{"formula": "La3Au2Ga9", "sg": "Immm", "xc": "r²SCAN", "permittivity at 633 nm (ε1)": -2.6, "permittivity at 633 nm (ε2)": 29}
{"formula": "GdCuOSe", "sg": "P4/nmm", "xc": "r²SCAN", "mean Bader basin volume (Gd) [Å³]": 15.4, "mean Bader basin volume (Cu) [Å³]": 13.3, "mean Bader basin volume (O) [Å³]": 12.3, "mean Bader basin volume (Se) [Å³]": 25.7}
{"formula": "V2Rh2Au", "sg": "P4/mbm", "xc": "r²SCAN", "largest spin moment within a sphere [μB]": 0.96, "best other order less best altermagnet [meV per magnetic atom]": -9.3}
{"formula": "Ho8CoGa3", "sg": "P6_3mc", "xc": "r²SCAN", "mean Bader charge (Ho) [e]": 1.14, "mean Bader charge (Co) [e]": -2.63, "mean Bader charge (Ga) [e]": -2.17}
{"formula": "RbTlCu2Br4", "sg": "I222", "xc": "r2SCAN+rVV10", "field gradient Vzz (Cu) [×10²¹ V/m²]": -6.92, "field gradient's asymmetry (Cu)": 0.02, "quadrupole coupling size (Cu) [MHz]": 36.8, "highest NQR line (Cu) [MHz]": 18.4, "field gradient Vzz (Br) [×10²¹ V/m²]": 19.7, "field gradient's asymmetry (Br)": 0.41}
{"formula": "Ba2NiTe2F2", "sg": "P-4m2", "xc": "r²SCAN", "sizes of spin moments (with spin-orbit coupling, Ni) [μB]": 0.57}
{"formula": "Ba2ZnSe2F2", "sg": "P-4m2", "xc": "r2SCAN + SOC", "valence spin splitting [meV]": 0.00, "valence spin splitting coefficient α [eV Å]": 0.09, "conduction spin splitting [meV]": 0.00, "conduction spin splitting coefficient α [eV Å]": 0.10}
{"formula": "YRhPdSi2", "sg": "I-4m2", "xc": "r²SCAN", "formation energy [eV/atom]": -1.05}
{"formula": "C7H6S5", "sg": "P-1", "xc": "r2SCAN+rVV10", "shear modulus [GPa]": 6.0, "Young's modulus [GPa]": 15.2, "Poisson ratio": 0.28, "density [g/cm³]": 1.75, "hydrostatic bulk modulus [GPa]": 11.2, "universal anisotropy index": 2.7}
{"formula": "KHCl2", "sg": "I4/mcm", "xc": "r2SCAN+rVV10", "bulk over shear modulus": 1.82, "longitudinal sound speed [km/s]": 4.01, "transverse sound speed [km/s]": 2.26, "mean sound speed [km/s]": 2.52, "Debye temperature [K]": 265, "minimum lattice thermal conductivity [W/(m K)]": 0.59}
{"formula": "BaRh2SnGe", "sg": "I4mm", "xc": "r²SCAN", "permittivity at 633 nm (ε1)": 0.68, "permittivity at 633 nm (ε2)": 14}
{"formula": "Cs2Ba2NpO6", "sg": "C2/m", "xc": "r2SCAN+U", "quadrupole coupling size (Ba) [MHz]": 102, "highest NQR line (Ba) [MHz]": 52.5}
{"formula": "Ca4Zn3F14", "sg": "P-62m", "xc": "r²SCAN", "volume [Å³/atom]": 11.9}
{"formula": "MgMn2F6", "sg": "P4_2/mnm", "xc": "r2SCAN+U", "magnetic moment [μB/atom]": 0.00}
{"formula": "perovskite SrOsO3", "sg": "Pnma", "xc": "r²SCAN", "volume [Å³/atom]": 12.3}
{"formula": "La9In5S21", "sg": "R3", "xc": "r²SCAN", "hole mass (in the ab plane) [m_e]": 2.6, "hole mass (along c) [m_e]": 0.52}